First-principles data

compound  space group  case  functional  remark  result
3C-SiC  F-43m  Mo on C's site  HSE06  -  ZPL (h⁺ capture at q = +1) 1.18 eV; relaxation energy for hole capture in charge state +1 0.37 eV; avg. phonon energy (h⁺ capture at q = +1) 66 meV; lower bound on the HR factor for hole capture at charge +1 5.7; classical hole capture barrier from the configuration coordinate diagram (initial charge +1) 0.43 eV; emission peak energy for radiative hole capture in charge state +1 0.80 eV
w-InN  -  Fe interstitial  DD-RSH-CAM  an unsure finite-size correction; a lower state may be missing; a charge may not be stable; this method missed its lab check on levels  no-phonon line energy for electron trapping by the defect in charge state +3 0.43 eV; E_rel (e⁻ capture at q = +3) 0.46 eV; mean energy of the phonons coupled to electron capture by a center of charge +3 62 meV; lower bound on the Huang–Rhys factor S for electron capture in charge state +3 7.4; classical barrier height Eb for radiationless electron capture at defect charge +3 0.00 eV
zinc-blende BP  F-43m, No. 216  Zr atom occupying a B lattice site  HSE06  this method missed its lab check on levels  ZPL (h⁺ capture at q = 0) 1.65 eV
cubic Dy2O3  -  Cl atom occupying an O lattice site  HSE06  a lower state may be missing; this method missed its lab check on levels  ZPL (h⁺ capture at q = 0) 4.76 eV; relaxation energy for hole capture in charge state 0 1.09 eV; avg. phonon energy (h⁺ capture at q = 0) 48 meV; lower bound on the HR factor for hole capture at charge 0 22.8; classical hole capture barrier from the configuration coordinate diagram (initial charge 0) 3.07 eV; emission peak energy for radiative hole capture in charge state 0 3.67 eV